Crystal, Case, Functional, Remark, Isotropic hyperfine constant a_iso of ¹³⁹La [MHz], Anisotropic ¹³⁹La hyperfine coupling constant b (A∥ = a + 2b) [MHz]
A-lanthanum(III) oxide, "Ge–N complex (Ge_La–N_O), charge +3, spin 1/2, on the O site with 4 La at a mean 2.39 Å, about C1 symmetry, nucleus: La with 6 O at 2.29 to 2.76 Å and 1 N at 2.71 Å, 2.71 Å from the atom with the most spin", PBEsol on HSE06 geometries, the isotropic part lacks core polarization, -3.40, 4.48